| crystal | case | functional | remark | smallest interatomic distance between non-bonded adsorbate N and surface Ga atoms [Å] | largest Δd(F-N) on adsorption [Å] |
|---|---|---|---|---|---|
| NF3 adsorbed on the amorphous InGaZnO4 surface carrying 6.9 OH per square nanometre | coverage 0.86 per nm², intact | r²SCAN+rVV10 | one small patch, and a learned potential made the glass; the surface is metastable, as it has a lower form; at best metastable, as a reacted form is lower in r2SCAN+rVV10 | 2.85 | -0.021 |